{"compound": "Nb2CoAl3 (10-10) surface", "space_group": "#194", "system": "4.4 Å film", "method": "r²SCAN", "vacuum work function [eV]": 4.06}
{"compound": "SrAu2In (10-10) surface", "space_group": "#194", "system": "8.3 Å film", "method": "r²SCAN+SOC", "vacuum work function [eV]": 3.39}